Computed values

* K2BiCl6 in P21/c, no spin: r2SCAN meta-GGA volume 30.2 Å³ per atom
* Hg$_{2}$SiTe$_{4}$ in I$\bar{4}$, #82: r2SCAN meta-GGA computed least direct gap 0.90 eV
* tellurium chloride pentafluoride (TeClF$_{5}$) in P$\bar{1}$, #2: r2SCAN+D4 volume 17.4 Å³ per atom
* Ni$_{2}$Ba$_{2}$O$_{5}$ in Amm2, #38: r2SCAN+U formation energy -1.88 eV per atom
* CrSrHO$_{2}$ in C222$_{1}$, #20: DFT (PBE) largest atomic moment 1.81 μB, magnetisation 0.00 T, lead of parallel spins over the best other order -278 meV per magnetic atom
* SiCNCl$_{3}$ in R3m, #160: r2SCAN+D4 formation energy -0.73 eV per atom
* NiScAs in P6$_{3}$/mmc, #194: r2SCAN meta-GGA density 6.25 g/cm³, energy above competing phases 33 meV/atom, cohesive energy 4.91 eV/atom, states at Fermi level 0.30 per eV per atom
* NaI·H$_{2}$O in Pmma, #51: r2SCAN+rVV10 volume 18.3 Å³ per atom
* rhombohedral AuCrS2 in R-3m: r2SCAN meta-GGA computed band gap 1.18 eV
* VMnLiS$_{3}$ in R3c, #161: r2SCAN meta-GGA formation energy -1.23 eV per atom
* Fe$_{2}$BaRaO$_{5}$ in C2, #5: r2SCAN+rVV10 volume 16.3 Å³ per atom
* FeMoP$_{2}$ in P6$_{3}$/mmc, #194: r2SCAN meta-GGA formation energy -0.54 eV per atom